Calculations on tetragonal molybdenum oxide (Mo₂O₃) (P4/mbm) with HSE06 yield a calculated band-gap energy of 0.00 eV.
With G0W0 with spin-orbit coupling, we obtain for triclinic strontium gallium oxide (Sr₃Ga₄O₉) (P-1) a calculated band-gap energy of 5.53 eV.
Calculations on tetragonal zirconium telluride (ZrTe) (P4/nmm) with r2SCAN+D4 yield a calculated band-gap energy of 0.00 eV.
With HSE06, we obtain for rhombohedral scandium aluminum oxide (ScAlO₃) (R-3) a calculated band-gap energy of 6.37 eV.